Simulation summary

| compound | case | theory | remark | avg. segregation energy per anti-site atom (ref. substitutional site in bulk MoSi₂, negative = attractive) [eV] |
|---|---|---|---|---|
| Si substituting for Mo at the asymmetric 60° grain boundary (-9 3 4)/(-5 -1 20) in C11b MoSi2 | lowest-energy configuration found, 3.32 antisites/nm² | RPBE | not checked against measurements; a lower structure may exist | -3.35 |